ZrO$_2$ in the polar orthorhombic Pca2_1 structure with Sc replacing 6.25% of the cations and O vacancies on 1.56% (compensating) and 3.12% (uncompensated) of the O sites, 0 GPa, one Zr$_{30}$Sc$_2$O$_{61}$ quasirandom supercell, spatially uniform +P to −P switching, cross-plane oxygen motion through Pbcm by HSE06 on r²SCAN+rVV10 geometries (remark: not checked against measurements) => polarization switching barrier 163.3 meV per formula unit
wurtzite-type GaN with strontium substituted on 25% and zirconium on 25% of the cation sites, σ = 0, Ga$_{24}$Sr$_{12}$Zr$_{12}$N$_{48}$ SQS (one configuration), homogeneous P reversal, wurtzite → h-BN-like → inverted wurtzite by r²SCAN+rVV10 (remark: not checked against measurements) => polarization switching barrier 196.6 meV per formula unit, energy difference between the reversed and initial states at fixed dopant positions 0.1 meV per formula unit, P$_s$ = ΔP/2 along the c axis 97.1 μC/cm2
wurtzite Al0.75Sc0.25N with Mg on 2.08% of the cation sites and Zr on 2.08% of the cation sites, stress-free, one quasi-random Al34Sc12ZrMgN48 cell, uniform polarization reversal through the layered hexagonal structure by DFT (LDA) (remark: not checked against measurements) => polarization switching barrier 70.4 meV per formula unit, energy difference between the reversed and initial states at fixed dopant positions 6.6 meV per formula unit, P$_s$ = ΔP/2 along the c axis 114.1 μC/cm2
polar orthorhombic Hf$_{0.25}$Zr$_{0.75}$O$_2$ with Ti substituting for 3.12% of the cations, 0 GPa, one Zr$_{24}$Hf$_7$TiO$_{64}$ quasirandom supercell, spatially uniform +P to −P switching, cross-plane oxygen motion through Pbcm by DFT-PBEsol (remark: not checked against measurements) => polarization switching barrier 136.1 meV per formula unit, energy difference between the reversed and initial states at fixed dopant positions 0.1 meV per formula unit, P$_s$ = ΔP/2 along the c axis 67.2 μC/cm2
Y-doped wurtzite AlN with Y on 33.3% of cation sites, (0001) film, -2% biaxial strain, one Al$_{32}$Y$_{16}$N$_{48}$ SQS, lowest-barrier unconstrained switching path found, 48 f.u. by DFT (LDA) (remark: not checked against measurements) => polarization switching barrier 31.1 meV per formula unit
wurtzite-type AlN with gallium substituted on 8.33% and lutetium on 8.33% of the cation sites, zero stress, one Al$_{40}$Ga$_4$Lu$_4$N$_{48}$ SQS supercell, best unconstrained minimum-energy path found for switching 48 f.u. by HSE06 on r²SCAN+rVV10 geometries (remark: not checked against measurements) => polarization switching barrier 80.7 meV per formula unit
polar orthorhombic (Pca21) ZrO2 with Ga on 6.25% of the cation sites and compensating vacancies on 1.56% of the O sites, (001) film at -1% biaxial strain, one quasi-random Zr30Ga2O63 cell, uniform polarization reversal with oxygen crossing the cation planes, through Pbcm by DFT-PBEsol (remark: not checked against measurements) => polarization switching barrier 121.9 meV per formula unit, energy difference between the reversed and initial states at fixed dopant positions 9.6 meV per formula unit, P$_s$ = ΔP/2 along the c axis 70.1 μC/cm2
wurtzite-type Al$_{0.67}$Sc$_{0.33}$N with calcium substituted on 8.33% and hafnium on 8.33% of the cation sites, zero stress, one Al$_{24}$Sc$_{16}$Hf$_4$Ca$_4$N$_{48}$ SQS supercell, best unconstrained minimum-energy path found for switching 48 f.u. by r²SCAN+rVV10 (remark: not checked against measurements) => polarization switching barrier 38.1 meV per formula unit
wurtzite GaN with Mg on 4.17% of the cation sites and Ge on 4.17% of the cation sites, stress-free, one quasi-random Ga44Mg2Ge2N48 cell, lowest unconstrained path found for polarization reversal in 48 formula units by r²SCAN+rVV10 (remark: not checked against measurements) => polarization switching barrier 116.5 meV per formula unit
polar Pca2₁ phase of HfO$_2$ with 3.12 cat.% Al and 3.12 cat.% P, zero stress, one Hf$_{30}$AlPO$_{64}$ SQS supercell, best unconstrained minimum-energy path found for switching 32 f.u. by DFT (LDA) (remark: not checked against measurements; a more distorted form of the stress-free polar phase is lower) => polarization switching barrier 23.9 meV per formula unit
polar Pca2₁ phase of HfO$_2$ with 3.12 cat.% Ba and 3.12 cat.% W, zero stress, single Hf$_{30}$BaWO$_{64}$ SQS, homogeneous polarization switching via the tetragonal phase by DFT (LDA) (remark: not checked against measurements; the tetragonal structure is distorted) => polarization switching barrier 64.1 meV per formula unit, energy difference between the reversed and initial states at fixed dopant positions -11.0 meV per formula unit, P$_s$ = ΔP/2 along the c axis 55.8 μC/cm2
wurtzite-type AlN with lithium substituted on 4.17% and hafnium on 8.33% of the cation sites, σ = 0, Al$_{42}$Hf$_4$Li$_2$N$_{48}$ SQS (one configuration), homogeneous P reversal, wurtzite → h-BN-like → inverted wurtzite by DFT (r2SCAN) (remark: not checked against measurements) => polarization switching barrier 169.4 meV per formula unit, energy difference between the reversed and initial states at fixed dopant positions 0.2 meV per formula unit, P$_s$ = ΔP/2 along the c axis 128.0 μC/cm2